compound & symmetry & case & functional & remark & result & observed \\
\hline
As$_2$BaCaZn (110) & #36 & 12.5 Å slab & HSE & doubtful: it includes the strain energy of another functional's geometry & surface energy σ 0.87 J/m^2 & - \\
chalcopyrite CuGaTe$_2$ & - & arsenic replacing gallium (As$_\text{Ga}$), 10% As-doped & DSH & doubtful: the k-points may have missed a band edge, or a crossing of bands & calculated largest spacing between adjacent energy levels near the Fermi level 1.718 eV; calculated electronic gap between occupied and empty levels 1.718 eV & CuGaTe2 (I-42d): band gap = 1.24 eV (300 K, p-type) \\
Ge$_2$In$_2$O$_7$ & #227 & arsenic replacing oxygen (As$_\text{O}$) (4-fold site), 1-in-28 replacement & r²SCAN & - & length of lattice vector a 9.920 Å; average nearest-neighbor distance at the 4-coordinate dopant site 2.427 Å; relative change in mean atomic volume 5.674 % & - \\
BiFS (11$\bar{2}$0) & #186 & 4.0 Å slab & HISS & - & VBM depth below vacuum 6.60 eV & - \\